Crystal & Space group & Theory & Result & experimental value \\
\hline
monoclinic InGa$_{4}$N$_{5}$ & Cm, #8 & PBE0-1/3 & calculated largest eigenvalue gap in the neighborhood of the Fermi level 3.657 eV; calculated E$_{gap}$ (HOMO-LUMO) 3.657 eV & In0.20Ga0.80N (alloy, P63mc): band gap = 2.4 eV (film, 298 K, n-type, corrected for Fermi energy using interpolated electron mass, resonant Raman scattering) \\
orthorhombic Mg$_{14}$ZrAl & Amm2, #38 & r2SCAN & unit cell dimension a 10.19 angstrom; length of lattice vector b 6.190 angstrom; c 11.12 angstrom & - \\